Within transition-state theory on RPBE with r2SCAN+rVV10's prefactor, a single Pd atom adsorbed at a close-packed step of Ag(100) (remark: the same calculation in r2SCAN+rVV10 missed its lab check on barriers) is found to have a terrace hopping rate per path at 25 °C of 5.8 s⁻¹, a terrace hopping rate per path at 100 °C of 1300 s⁻¹, a terrace hopping rate per path at 250 °C of 630000 s⁻¹ and a terrace hopping rate per path at 400 °C of 1.9e+07 s⁻¹.

Within transition-state theory on RPBE with r2SCAN+rVV10's prefactor, a single Rh adatom at a B step (with a triangular microfacet) of Ir(111) (remark: the same calculation in r2SCAN+rVV10 missed its lab check on barriers) is found to have a terrace hopping rate per path at 25 °C of 2.6e+08 s⁻¹, a terrace hopping rate per path at 100 °C of 1.6e+09 s⁻¹, a terrace hopping rate per path at 250 °C of 1.3e+10 s⁻¹ and a terrace hopping rate per path at 400 °C of 3.9e+10 s⁻¹.

Within transition-state theory on r2SCAN+rVV10 with PBEsol's prefactor, a single adatom of Ta at a step of type A (square microfacet) on Pt(111) (remark: this method missed its lab check on barriers; the adatom is metastable, as it's lower once it enters or rearranges the surface; the slab's magnetism may be an artefact; only a scale, as the barrier is under 3 kT) is found to have a terrace hopping rate per path at 250 °C of 1.8e+11 s⁻¹ and a terrace hopping rate per path at 400 °C of 3.4e+11 s⁻¹.

Within transition-state theory on RPBE with PBEsol's prefactor, Ru/Pd(111) (single adatom, B step, triangular microfacet) (remark: the same calculation in r2SCAN+rVV10 missed its lab check on barriers; the adatom is metastable, as it's lower once it enters or rearranges the surface; the slab's magnetism may be an artefact; only a scale, as the barrier is under 3 kT) is found to have a terrace hopping rate per path at 250 °C of 2.8e+11 s⁻¹ and a terrace hopping rate per path at 400 °C of 4.5e+11 s⁻¹.